compound	symmetry	case	theory	d_max from Se to its first coordination shell [Å]	avg. transverse strain εT [%]
Sn2Te2Se	Cmc2_1	-2.25% uniaxial strain along [100]	GGA-PBEsol	3.007	0.874